DFT results

I4/mcm TiSb2(101) on I-4 Cu2ZnSnS4(100) | r2SCAN+rVV10 with HSE06 band edges (remark: this method failed a lab check: a barrier's change between two metals on one substrate) | Schottky barrier Φ_n 0.553 eV | Schottky barrier Φ_p 0.777 eV
hexagonal Zr5Ge3 (10-10)/cubic GaN (110) Schottky contact | r2SCAN+rVV10 with HSE06 band edges (remark: this method failed a lab check: a barrier's change between two metals on one substrate) | Schottky barrier Φ_n 0.752 eV | Schottky barrier Φ_p 2.25 eV
fcc Au (110)/orthorhombic Sr2PdO3 (001) Schottky contact | r2SCAN+rVV10 with HSE06 band edges (remark: this method failed a lab check: a barrier's change between two metals on one substrate) | Schottky barrier Φ_n 0.800 eV | Schottky barrier Φ_p 1.23 eV
cubic Ir (100)/tetragonal Sr2TiO4 (001) Schottky contact | r2SCAN+rVV10 with HSE06 band edges (remark: this method failed a lab check: a barrier's change between two metals on one substrate) | Schottky barrier Φ_n 0.405 eV | Schottky barrier Φ_p 3.13 eV
Al on CdZnTe2(110) | r2SCAN with HSE06 band edges (remark: this method failed a lab check: a barrier's change between two contacts on one III–V crystal; this method failed a lab check: a barrier's change between two nitrides or other such compounds on Si or Ge) | Schottky barrier Φ_n 0.638 eV | Schottky barrier Φ_p 0.839 eV
Al (111)/single-layer BiOBr contact | r2SCAN+rVV10 with HSE06 band edges (remark: this method failed a lab check: a barrier's change between two contacts, against spectra) | Schottky barrier Φ_n -0.343 eV | Schottky barrier Φ_p 3.45 eV
cubic Mo3Ga (110)/trigonal GeO2 (10-11) Schottky contact | r2SCAN+rVV10 with HSE06 band edges (remark: this method failed a lab check: a barrier's change between two metals on one substrate) | Schottky barrier Φ_n 0.648 eV | Schottky barrier Φ_p 4.78 eV
orthorhombic Y3Ge4 (001)/hexagonal SrIn2P2 (0001) Schottky contact | r2SCAN+rVV10 with HSE06 band edges (remark: this method failed a lab check: a barrier's change between two metals on one substrate) | Schottky barrier Φ_n 0.569 eV | Schottky barrier Φ_p 0.433 eV